[PBEsol on HSE06 geometries] monoclinic HfO2 [P21/c], La on Hf's site next to Sc on Hf's site, charge -1, spin 1/2, about C1 symmetry, nucleus: Hf with 7 O at 2.02 to 2.30 Å, 3.82 Å from the atom with the most spin (remark: this charge is never the stable one; the isotropic part lacks core polarization): isotropic component of the ¹⁷⁷Hf hyperfine tensor = -0.92 MHz, ¹⁷⁷Hf dipolar HFC A_dip (A∥ = A_iso + 2A_dip) = 2.23 MHz